PET-MAD-S 1.6 (machine-learned potential) gives zinc-blende CdSe (space group F-43m) ((110)-plane biaxial strain: +1%) an energy relative to the unstrained cell of 1.245 meV/atom and a mean in-plane stress, positive in tension of 0.721 GPa.

PET-OMAD-S (machine-learned potential) gives Ir4RhAl5 (space group P4/m) a formation energy of -1.0 eV/atom.

TM gives HfMoGa (space group P4/nmm) a theoretical band gap of 0.0 eV.

DFT-PBEsol gives InGeSbI6 (space group P312) a lowest optical phonon at the zone centre (negative if imaginary) of 18.60 cm⁻¹.